Relaxed structures from a DFT study of anatase TiO2 with 1 Sb for Ti and 1 N for O in 16 formula units; lowest arrangement found, stress-free

They can include metastable forms, forms that only their symmetry keeps from distorting, and reference structures, such as a clean host or a free molecule. Many lattices were held, and may come from another functional. Learned potentials proposed many of the starting structures, and made any amorphous part.

A crystal, started in the anatase structure (Ti15SbNO31), loosely relaxed in PBEsol with the lattice free:
{"group": "Pmm2", "cell": {"a": 7.562, "b": 7.572, "c": 9.626}, "sites": [["N", "1d", 0.5, 0.5, 0.5396], ["O", "1a", 0, 0, 0.5438], ["O", "1a", 0, 0, 0.9583], ["O", "1b", 0, 0.5, 0.5432], ["O", "1b", 0, 0.5, 0.9591], ["O", "1c", 0.5, 0, 0.5495], ["O", "1c", 0.5, 0, 0.9602], ["O", "1d", 0.5, 0.5, 0.9555], ["O", "2e", 0.2483, 0, 0.796], ["O", "2e", 0.2491, 0, 0.2079], ["O", "2f", 0.2438, 0.5, 0.7974], ["O", "2f", 0.2518, 0.5, 0.2081], ["O", "2g", 0, 0.2494, 0.7054], ["O", "2g", 0, 0.2538, 0.2906], ["O", "2h", 0.5, 0.2438, 0.7104], ["O", "2h", 0.5, 0.2508, 0.2913], ["O", "4i", 0.2471, 0.2424, 0.4542], ["O", "4i", 0.2487, 0.2495, 0.0441], ["Sb", "1d", 0.5, 0.5, 0.747], ["Ti", "1a", 0, 0, 0.7513], ["Ti", "1b", 0, 0.5, 0.7447], ["Ti", "1c", 0.5, 0, 0.7518], ["Ti", "2e", 0.2499, 0, 0.9999], ["Ti", "2f", 0.2437, 0.5, 0.0076], ["Ti", "2g", 0, 0.2471, 0.4994], ["Ti", "2h", 0.5, 0.2504, 0.4936], ["Ti", "4i", 0.2485, 0.2477, 0.2504]]}

A crystal, started in the anatase structure (Ti15SbNO31), loosely relaxed in PBEsol with the lattice free:
{"group": "Pmm2", "cell": {"a": 7.552, "b": 7.596, "c": 9.599}, "sites": [["N", "1c", 0.5, 0, 0.7074], ["O", "1a", 0, 0, 0.2935], ["O", "1a", 0, 0, 0.7086], ["O", "1b", 0, 0.5, 0.292], ["O", "1b", 0, 0.5, 0.707], ["O", "1c", 0.5, 0, 0.2883], ["O", "1d", 0.5, 0.5, 0.292], ["O", "1d", 0.5, 0.5, 0.7051], ["O", "2e", 0.2495, 0, 0.4558], ["O", "2e", 0.2498, 0, 0.0418], ["O", "2f", 0.2447, 0.5, 0.4546], ["O", "2f", 0.2494, 0.5, 0.0422], ["O", "2g", 0, 0.2491, 0.5448], ["O", "2g", 0, 0.2498, 0.9595], ["O", "2h", 0.5, 0.2484, 0.541], ["O", "2h", 0.5, 0.2505, 0.96], ["O", "4i", 0.2478, 0.2514, 0.7953], ["O", "4i", 0.2482, 0.2496, 0.2067], ["Sb", "1d", 0.5, 0.5, 0.4999], ["Ti", "1a", 0, 0, 0.4991], ["Ti", "1b", 0, 0.5, 0.507], ["Ti", "1c", 0.5, 0, 0.5065], ["Ti", "2e", 0.2522, 0, 0.2515], ["Ti", "2f", 0.2426, 0.5, 0.2412], ["Ti", "2g", 0, 0.2473, 0.751], ["Ti", "2h", 0.5, 0.2395, 0.7553], ["Ti", "4i", 0.2492, 0.2469, 0.0004]]}

A crystal, started in the anatase structure (Ti15SbNO31), loosely relaxed in PBEsol with the lattice free:
{"group": "Pm", "cell": {"a": 7.561, "b": 7.594, "c": 9.584, "beta": 90.0}, "sites": [["N", "1a", 0.7485, 0, 0.5364], ["O", "1a", 0.0002, 0, 0.7895], ["O", "1a", 0.2491, 0, 0.5385], ["O", "1a", 0.2527, 0, 0.9531], ["O", "1a", 0.4973, 0, 0.7914], ["O", "1a", 0.4989, 0, 0.2052], ["O", "1a", 0.7448, 0, 0.9577], ["O", "1a", 0.9984, 0, 0.2049], ["O", "1b", 0.2475, 0.5, 0.539], ["O", "1b", 0.2494, 0.5, 0.9527], ["O", "1b", 0.4966, 0.5, 0.2048], ["O", "1b", 0.4984, 0.5, 0.7897], ["O", "1b", 0.748, 0.5, 0.9559], ["O", "1b", 0.7502, 0.5, 0.5433], ["O", "1b", 0.999, 0.5, 0.79], ["O", "1b", 0, 0.5, 0.2042], ["O", "2c", 0.2491, 0.2503, 0.2902], ["O", "2c", 0.2506, 0.2508, 0.7031], ["O", "2c", 0.4974, 0.2533, 0.4547], ["O", "2c", 0.4977, 0.2508, 0.0413], ["O", "2c", 0.7467, 0.2517, 0.7083], ["O", "2c", 0.7479, 0.2534, 0.2893], ["O", "2c", 0.9997, 0.2524, 0.4547], ["O", "2c", 0.9999, 0.2542, 0.0414], ["Sb", "1a", 0.9986, 0, 0.997], ["Ti", "1a", 0.2575, 0, 0.7394], ["Ti", "1a", 0.502, 0, 0.0019], ["Ti", "1a", 0.7441, 0, 0.7323], ["Ti", "1b", 0.2516, 0.5, 0.7473], ["Ti", "1b", 0.4993, 0.5, 0.9974], ["Ti", "1b", 0.7472, 0.5, 0.7422], ["Ti", "1b", 0.996, 0.5, 0.9913], ["Ti", "2c", 0.2514, 0.2526, 0.4967], ["Ti", "2c", 0.4993, 0.2519, 0.2471], ["Ti", "2c", 0.7466, 0.2456, 0.5003], ["Ti", "2c", 0.997, 0.2574, 0.255]]}

A crystal, started in the anatase structure (Ti15SbNO31), relaxed in PBEsol with the lattice free:
{"group": "Pm", "cell": {"a": 7.573, "b": 7.556, "c": 9.629, "beta": 90.05}, "sites": [["N", "1a", 0.0111, 0, 0.4534], ["O", "1a", 0.2515, 0, 0.7081], ["O", "1a", 0.2611, 0, 0.2907], ["O", "1a", 0.5042, 0, 0.0396], ["O", "1a", 0.5049, 0, 0.4526], ["O", "1a", 0.7489, 0, 0.7073], ["O", "1a", 0.7521, 0, 0.2867], ["O", "1a", 0.9995, 0, 0.0382], ["O", "1b", 0.0005, 0.5, 0.042], ["O", "1b", 0.0052, 0.5, 0.4552], ["O", "1b", 0.2492, 0.5, 0.7084], ["O", "1b", 0.2543, 0.5, 0.2924], ["O", "1b", 0.5021, 0.5, 0.0406], ["O", "1b", 0.5039, 0.5, 0.4534], ["O", "1b", 0.7535, 0.5, 0.7077], ["O", "1b", 0.7549, 0.5, 0.2922], ["O", "2c", 0.0023, 0.2505, 0.793], ["O", "2c", 0.0091, 0.2509, 0.2044], ["O", "2c", 0.252, 0.2495, 0.9575], ["O", "2c", 0.26, 0.2528, 0.5458], ["O", "2c", 0.5012, 0.2531, 0.7939], ["O", "2c", 0.5027, 0.2518, 0.2039], ["O", "2c", 0.7496, 0.2563, 0.5459], ["O", "2c", 0.7519, 0.251, 0.9572], ["Sb", "1a", 0.7573, 0, 0.4977], ["Ti", "1a", 0.0202, 0, 0.2511], ["Ti", "1a", 0.249, 0, 0.5044], ["Ti", "1a", 0.5058, 0, 0.242], ["Ti", "1b", 0.0064, 0.5, 0.2477], ["Ti", "1b", 0.2549, 0.5, 0.5], ["Ti", "1b", 0.5018, 0.5, 0.2491], ["Ti", "1b", 0.755, 0.5, 0.494], ["Ti", "2c", 0.0035, 0.2483, 0.0007], ["Ti", "2c", 0.2513, 0.2514, 0.7496], ["Ti", "2c", 0.4993, 0.2519, 0.9986], ["Ti", "2c", 0.7523, 0.2562, 0.757]]}

A crystal, started in the anatase structure (Ti15SbNO31), relaxed in r2SCAN+rVV10 with the lattice free:
{"group": "Pm", "cell": {"a": 7.582, "b": 7.563, "c": 9.595, "beta": 90.05}, "sites": [["N", "1a", 0.0101, 0, 0.4548], ["O", "1a", 0.0003, 0, 0.0375], ["O", "1a", 0.2521, 0, 0.7088], ["O", "1a", 0.2604, 0, 0.2904], ["O", "1a", 0.5042, 0, 0.0395], ["O", "1a", 0.5056, 0, 0.4542], ["O", "1a", 0.7488, 0, 0.7072], ["O", "1a", 0.7519, 0, 0.2871], ["O", "1b", 0.0013, 0.5, 0.0414], ["O", "1b", 0.005, 0.5, 0.456], ["O", "1b", 0.2494, 0.5, 0.7089], ["O", "1b", 0.2542, 0.5, 0.2918], ["O", "1b", 0.5023, 0.5, 0.0403], ["O", "1b", 0.504, 0.5, 0.4541], ["O", "1b", 0.7538, 0.5, 0.7077], ["O", "1b", 0.7549, 0.5, 0.2915], ["O", "2c", 0.0024, 0.2502, 0.7921], ["O", "2c", 0.0081, 0.2507, 0.205], ["O", "2c", 0.2523, 0.2496, 0.958], ["O", "2c", 0.2603, 0.2527, 0.5451], ["O", "2c", 0.5016, 0.2531, 0.7932], ["O", "2c", 0.5028, 0.2516, 0.2048], ["O", "2c", 0.7493, 0.2552, 0.5443], ["O", "2c", 0.7521, 0.2511, 0.9575], ["Sb", "1a", 0.7567, 0, 0.4978], ["Ti", "1a", 0.0182, 0, 0.2519], ["Ti", "1a", 0.2483, 0, 0.5037], ["Ti", "1a", 0.5048, 0, 0.243], ["Ti", "1b", 0.0063, 0.5, 0.2475], ["Ti", "1b", 0.2547, 0.5, 0.5], ["Ti", "1b", 0.502, 0.5, 0.2493], ["Ti", "1b", 0.755, 0.5, 0.4943], ["Ti", "2c", 0.0038, 0.248, 0.0006], ["Ti", "2c", 0.2517, 0.2512, 0.7494], ["Ti", "2c", 0.4996, 0.2518, 0.9988], ["Ti", "2c", 0.7525, 0.2559, 0.7565]]}

A crystal, started in the anatase structure (Ti15SbNO31), relaxed in LDA with the lattice free:
{"group": "Pm", "cell": {"a": 7.516, "b": 7.499, "c": 9.541, "beta": 90.04}, "sites": [["N", "1a", 0.0113, 0, 0.454], ["O", "1a", 0.2518, 0, 0.7086], ["O", "1a", 0.2612, 0, 0.2906], ["O", "1a", 0.5041, 0, 0.0389], ["O", "1a", 0.5051, 0, 0.4526], ["O", "1a", 0.7485, 0, 0.708], ["O", "1a", 0.7526, 0, 0.2859], ["O", "1a", 0.9989, 0, 0.0382], ["O", "1b", 0.0001, 0.5, 0.0414], ["O", "1b", 0.0051, 0.5, 0.4557], ["O", "1b", 0.2484, 0.5, 0.7086], ["O", "1b", 0.2544, 0.5, 0.2922], ["O", "1b", 0.5021, 0.5, 0.0404], ["O", "1b", 0.5041, 0.5, 0.454], ["O", "1b", 0.7539, 0.5, 0.7076], ["O", "1b", 0.7548, 0.5, 0.2917], ["O", "2c", 0.0022, 0.2502, 0.7927], ["O", "2c", 0.0095, 0.2509, 0.2048], ["O", "2c", 0.2519, 0.2494, 0.9578], ["O", "2c", 0.2607, 0.2526, 0.5454], ["O", "2c", 0.5012, 0.2536, 0.7935], ["O", "2c", 0.5027, 0.2517, 0.2043], ["O", "2c", 0.7492, 0.2561, 0.5458], ["O", "2c", 0.7518, 0.2509, 0.9579], ["Sb", "1a", 0.7575, 0, 0.4976], ["Ti", "1a", 0.0195, 0, 0.2506], ["Ti", "1a", 0.2497, 0, 0.5039], ["Ti", "1a", 0.5054, 0, 0.2418], ["Ti", "1b", 0.0063, 0.5, 0.2479], ["Ti", "1b", 0.255, 0.5, 0.5001], ["Ti", "1b", 0.502, 0.5, 0.2491], ["Ti", "1b", 0.7548, 0.5, 0.4945], ["Ti", "2c", 0.0035, 0.2486, 0.0006], ["Ti", "2c", 0.2513, 0.2512, 0.7496], ["Ti", "2c", 0.4994, 0.2519, 0.9987], ["Ti", "2c", 0.7521, 0.2559, 0.757]]}
